Simulation summary

Crystal & Symmetry & Case & Theory & Result \\
\hline
Co2 Fe1 N1 Ni1 & P4/mmm & - & PBEsol+DMFT & highest long-lived on-site d-electron moment in the paramagnetic (PM) phase 2.135 Bohr magnetons; largest instantaneous d-electron local moment 2.526 Bohr magnetons \\
C2 Fe2 La1 & I4/mmm & (001) in-plane biaxial strain of +1.5% & PBEsol+DMFT & highest long-lived on-site d-electron moment in the paramagnetic (PM) phase 0.146 Bohr magnetons; largest instantaneous d-electron local moment 1.713 Bohr magnetons; ratio of the quasiparticle effective mass to the band mass 1.226 \\
Cr3N & P-6m2 & on the lattice of Co3N & PBEsol+DMFT & highest long-lived on-site d-electron moment in the paramagnetic (PM) phase 0.484 Bohr magnetons; largest instantaneous d-electron local moment 2.066 Bohr magnetons; ratio of the quasiparticle effective mass to the band mass 1.415 \\
Ag3 Bi6 Ni2 Pt1 & R-3 & (0001) in-plane biaxial strain of +0.5% & PBEsol+DMFT & highest long-lived on-site d-electron moment in the paramagnetic (PM) phase 0.055 Bohr magnetons; largest instantaneous d-electron local moment 0.958 Bohr magnetons; ratio of the quasiparticle effective mass to the band mass 1.107 \\
Mn2Fe3 & Fmmm & - & PBEsol+DMFT & highest long-lived on-site d-electron moment in the paramagnetic (PM) phase 1.656 Bohr magnetons; largest instantaneous d-electron local moment 2.289 Bohr magnetons \\
TiAg & P4/mmm & - & PBEsol+DMFT & highest long-lived on-site d-electron moment in the paramagnetic (PM) phase 0.452 Bohr magnetons; largest instantaneous d-electron local moment 1.738 Bohr magnetons; ratio of the quasiparticle effective mass to the band mass 1.401 \\
MnGa2S4 & I-4 & +3% biaxial strain in the (001) plane, other dimensions held & PBEsol+DMFT & highest long-lived on-site d-electron moment in the paramagnetic (PM) phase 4.805 Bohr magnetons; largest instantaneous d-electron local moment 4.826 Bohr magnetons \\
Sc2RhNi & P4/mmm & - & PBEsol+DMFT & highest long-lived on-site d-electron moment in the paramagnetic (PM) phase 0.071 Bohr magnetons; largest instantaneous d-electron local moment 1.178 Bohr magnetons; ratio of the quasiparticle effective mass to the band mass 1.112 \\
Al1 Ir2 Mo1 & P4/mmm & - & PBEsol+DMFT & highest long-lived on-site d-electron moment in the paramagnetic (PM) phase 0.088 Bohr magnetons; largest instantaneous d-electron local moment 1.765 Bohr magnetons; ratio of the quasiparticle effective mass to the band mass 1.073 \\
Mg1 Mn2 Y4 Zn5 & I4mm & - & PBEsol+DMFT & highest long-lived on-site d-electron moment in the paramagnetic (PM) phase 3.374 Bohr magnetons; largest instantaneous d-electron local moment 3.517 Bohr magnetons \\
Mn3Si & Fm-3m & -2.4% uniaxial strain along [001] & PBEsol+DMFT & highest long-lived on-site d-electron moment in the paramagnetic (PM) phase 2.159 Bohr magnetons; largest instantaneous d-electron local moment 2.658 Bohr magnetons \\
Fe1 In1 Rh2 & Fm-3m & - & PBEsol+DMFT & highest long-lived on-site d-electron moment in the paramagnetic (PM) phase 3.048 Bohr magnetons; largest instantaneous d-electron local moment 3.160 Bohr magnetons \\